{"formula": "underdense amorphous InGaZnO4 of density 5.24 g/cm³", "case": "Zn atom (bonded to 4 O; 2.96 Å from the defect) at an O vacancy (charge +2; the missing O was bonded to 1 In, 1 Ga and 1 Zn; nearest metals In at 2.2 Å, Zn at 2.7 Å, Ga at 2.8 Å, Zn at 3.0 Å and Zn at 3.2 Å)", "xc": "LAK on r2SCAN geometries", "remark": "such values missed their lab check; a learned potential made the glass", "zinc-67 quadrupolar coupling C_Q [MHz]": -18.0}